First-principles data

The (100) surface of TaNbN2 [Imm2] (7.3 Å film) was studied in DFT (PBEsol), where its work function φ equals 4.29 eV.
A nanosheet of HfSTe [P3m1] (2-layer stack) was studied in rev-vdW-DF2 (remark: doubtful), where its work function φ equals 5.13 eV.
Within vdW-DF2, the (001) surface of OsGa3 [P42/mnm] (10.1 Å film) is found to have a work function φ of 4.67 eV.
Within RPBE, P_Se in a sheet of zirconium diselenide (12.5% P substitution) is found to have a work function φ of 5.78 eV.
Within DFT (PBE), the (100) face of MoGeSi [I4mm] (slab thickness = 4.9 Å) is found to have a work function φ of 4.75 eV.
Within DFT (PBE), the (010) face of ZrTiNbN₃ [Imm2] (slab thickness = 4.4 Å) is found to have a work function φ of 2.76 eV.
The (010) surface of HfWO4 [Cmmm] (3.5 Å film) was studied in DFT (PBEsol), where its work function φ equals 4.77 eV.
Within DFT (PBE), the (0001) surface of KMo3Te3 [P63/m] (11.4 Å film) is found to have a work function φ of 4.18 eV.
Within DFT (LDA), the (110) surface of Zr2CN [P4/mmm] (11.5 Å film) is found to have a work function φ of 3.22 eV.
Within DFT (PBE), the (110) face of WMoN [I4₁md] (slab thickness = 7.5 Å) is found to have a work function φ of 3.89 eV.
A (0001)-oriented film of RhPd₂ (approx. thickness: 14 Å, orientation: {111} (parent cubic basis), substitution: Ni for outermost Pd) was studied in r²SCAN+rVV10 (remark: doubtful), where its work function φ equals 4.38 eV.
Within DFT (PBE), the (112̄0) face of SrIn₂P₂ [P6₃/mmc] (slab thickness = 6.1 Å) is found to have a work function φ of 3.65 eV.
The (112̄0) face of TaWMoP₃ [P3m1] (slab thickness = 4.8 Å) was studied in DFT (PBEsol), where its work function φ equals 4.60 eV.
The (110) surface of HfTaNbC3 [I4mm] (9.1 Å film) was studied in rSCAN, where its work function φ equals 3.52 eV.
The (001) surface of B20 PtAl [P213] (9.8 Å film) was studied in DFT (PBEsol), where its work function φ equals 4.58 eV.
The (001) face of epsilon-FeSi-type nickel monosilicide (slab thickness = 6.8 Å) was studied in DFT (r2SCAN), where its work function φ equals 4.68 eV. In experiments on NiSi (Pnma), the work function is 4.82 eV.
Within DFT (PBEsol), the (100) face of FeB-type titanium monosilicide [Pnma] (slab thickness = 16.3 Å) is found to have a work function φ of 3.00 eV.
The (110) face of CuAu-type NiPt (slab thickness = 3.8 Å) was studied in DFT (PBE), where its work function φ equals 5.41 eV.
The (11-20) surface of TiCrSb2 [P-3m1] (8.1 Å film) was studied in DFT (PBEsol), where its work function φ equals 4.40 eV.
Within DFT (PBEsol), the (001) face of Fe₂CoPt [Cmcm] (slab thickness = 4.1 Å) is found to have a work function φ of 4.90 eV.
The (112̄0) face of silver subfluoride [P3̄m1] (slab thickness = 5.8 Å) was studied in DFT (r2SCAN), where its work function φ equals 4.53 eV.
The (111) face of tin [Fm3̄m] (slab thickness = 5.6 Å) was studied in DFT (r2SCAN), where its work function φ equals 4.15 eV. Measurements on Sn (β (white tin), I41/amd) find a work function of 4.3 eV (photoelectric).
Within DFT (PBEsol), the (110) face of TaVRu₂ [P4/mmm] (slab thickness = 4.1 Å) is found to have a work function φ of 4.56 eV.
The (112̄0) face of PdAu [R3̄m] (slab thickness = 9.8 Å) was studied in DFT (LDA), where its work function φ equals 5.42 eV.